Computed values

formula & symmetry & case & theory & remark & result \\
\hline
gas-phase reaction NiCp(NO) → NiCp + NO & - & - & ωB97M-V//PBE0-D3(BJ) & not checked against measurements; spin-contaminated & reaction enthalpy at 298 K 228.9 kJ/mol \\
W native oxide, modeled as a-WO3 with 4.1 OH/nm² & - & tetrakis(dimethylamido)hafnium adsorbed on a full inhibitor layer of bis(dimethylamino)dimethylsilane (bound by SiMe2(NMe2)2 + 2 H* → SiC4H13N* + C2H7N; 2.0 per nm²), lateral cell area 1.46 nm², under 10 Pa of gas & transition-state theory on ωB97M-V//r2SCAN+rVV10 & not checked against measurements; one patch of a glass that a learned potential made; other bonds change too; with estimated vibrations & log10 of the equilibrium fractional coverage by the intact molecule, ignoring reactions (250 °C) -7.9 \\
elementary step W(N(CH3)2)2* → W(N(CH3)2)* + N(CH3)2* on tungsten (110) & - & - & harmonic transition-state theory on rev-vdW-DF2 & this method missed its lab check on barriers & log10 of the forward rate constant in s⁻¹ (200 °C) 0.0; log10 of the forward rate constant in s⁻¹ (300 °C) 2.3; log10 of the forward rate constant in s⁻¹ (400 °C) 3.9; log10 of the backward rate constant in s⁻¹ (300 °C, per site at unit coverages) 9.0 \\
the gas-phase dissociation Sn(iPr) → Sn + iPr & - & - & r2SCAN-D4//ωB97X-D3(BJ) & not checked against measurements; an atom's spin-orbit lowering may be too small & bond dissociation energy at 0 K 1.67 eV \\
single gas-phase pair of neutral Be and Pb atoms & - & lowest-lying state found, rV(r)/(Z_1Z_2) in atomic units & scalar-relativistic r2SCAN & not checked against measurements & screening function (0.45 Å apart) 0.0722; screening function (0.5 Å apart) 0.0599; screening function (0.6 Å apart) 0.0426; screening function (0.7 Å apart) 0.0301 \\
amorphous HfO2 with 6.7 OH per nm² & - & tricarbonyl(trimethylenemethane)ruthenium adsorbed on a full inhibitor layer of (dimethylamino)trimethylsilane (bound by SiMe3(NMe2) + H* → SiC3H9* + C2H7N; 2.5 per nm²), 1.19 nm² cell, gas at 10 Pa & transition-state theory on HSE06-D3(BJ)//r2SCAN+rVV10 & not checked against measurements; one patch of a glass that a learned potential made; with estimated vibrations & log10 of the equilibrium fractional coverage by the intact molecule, ignoring reactions (250 °C) -7.0 \\
wurtzite AlN & P6_3mc, No. 186 & pair made of an O dopant on a N site and an O dopant on a N site (O_N–O_N), charge -2, atom: Al with 1 O at 1.72 Å, 2 N at 1.90 to 1.91 Å and 1 Al at 2.53 Å, 1.7 Å from the defect & r²SCAN & leaves out electrons in basins with no nucleus & Bader charge of Al (ground state) 1.97 e; change in the Bader charge of Al (from the perfect crystal) -0.43 e \\
solid Zr(hmds)(C5H5)Cl2 & - & hypothetical molecular crystal built by substitution into the Ti analogue's structure, P-1, 2 f.u. per primitive cell & r2SCAN+rVV10//rev-vdW-DF2 & the same calculation in rev-vdW-DF2 missed its lab check on differences between like compounds & static sublimation energy (no vibrations) 123.4 kJ/mol; sublimation enthalpy at 298 K (estimated as the static energy minus 2RT) 118.5 kJ/mol \\
single gas-phase pair of neutral H and W atoms & - & lowest state found, E(AB) − E(A) − E(B) & scalar-relativistic r2SCAN & not checked against measurements; lacks spin-orbit coupling, which matters here & interaction energy (1 Å apart) 7.801 eV; interaction energy (1.1 Å apart) 3.587 eV; interaction energy (1.2 Å apart) 0.869 eV; interaction energy (1.3 Å apart) -0.859 eV; interaction energy (1.4 Å apart) -1.916 eV \\
bare Mo(110) & - & C atom (in C2H5Zn; bonded to 2 H, C and Zn) of the adsorbed product of the step ZnEt2 → ZnEt* + Et*, coverage 0.89 per nm² & r2SCAN ΔSCF on r2SCAN+rVV10 geometries & its lab check passed, but had no case like this; the product may have lower forms; a charge-transfer final state, so the main line may lie higher & core-level C 1s binding energy (from the Fermi level, calibrated to one measured line) 283.15 eV \\
O-site N in amorphous Ga-Zn mixed oxide ([Ga]:[Zn] = 2:1) & - & in place of an O atom that had two Ga neighbors at 1.81 and 1.88 Å and one Zn neighbor at 1.99 Å & HSE06 & a learned potential made the glass; not checked against measurements, and a related check on crystals missed; the RPA puts such levels lower in energy; one site in one model & transition level below conduction band (+1/-1) 1.32 eV \\
amorphous Al2O3 with 7.2 OH per nm² & - & diethylzinc adsorbed, 1.11 nm² cell, gas at 10 Pa & transition-state theory on HSE06-D3(BJ)//r2SCAN+rVV10 & not checked against measurements; one patch of a glass that a learned potential made; the slab has a lower form & log10 of the equilibrium fractional coverage by the intact molecule, ignoring reactions (250 °C) -2.8 \\
the gas-phase dissociative electron attachment e⁻ + ScMe2(OH) → ScMe(OH)⁻ + CH3 & - & - & CCSD(T)//ωB97X-D3(BJ) & not checked against measurements & thermochemical threshold energy at 0 K 2.11 eV \\
dried amorphous SiO2, with strained, exposed Si and 1.4 free OH per nm² & - & Cl atom (bonded to Mo; Cl-Mo 2.30 Å; one of 2 alike) of intact adsorbed MoOCl4, coverage 0.69 per nm² & HSE06 ΔSCF on r2SCAN+rVV10 geometries & its lab check passed, but had no case like this; one small patch, and a learned potential made the glass; the surface is metastable, as it has a lower form; at best metastable, as a reacted form is lower; less sure, as electrons probably drifted into a level that the hole pulls down & core-level Cl 2p3/2 binding energy (from the vacuum level of the adsorbate-free surface, calibrated to one measured line) 205.57 eV \\
Ti2Rh6B & Fm-3m, No. 225 & at the r2SCAN equilibrium geometry & r2SCAN + Boltzmann transport with a constant mean free path & not checked against measurements & transverse orbital magnetoresistance Δρ/ρ (averaged over three axes, with field times mean free path at 100 T nm) 0.82 %; transverse orbital magnetoresistance Δρ/ρ (averaged over three axes, with field times mean free path at 1000 T nm) 34 %; longitudinal orbital magnetoresistance Δρ/ρ (averaged over three axes, with field times mean free path at 100 T nm) 0.23 %; longitudinal orbital magnetoresistance Δρ/ρ (averaged over three axes, with field times mean free path at 1000 T nm) 5.3 % \\
CaPt5 & P6/mmm, No. 191 & - & RPBE + Boltzmann transport & the same calculation in r2SCAN missed its lab check & phonon-limited resistivity at 673 K (along a) 52.8 μΩ cm; phonon-limited resistivity at 673 K (along c) 36.5 μΩ cm; phonon-limited resistivity at 673 K (averaged over directions) 46.0 μΩ cm \\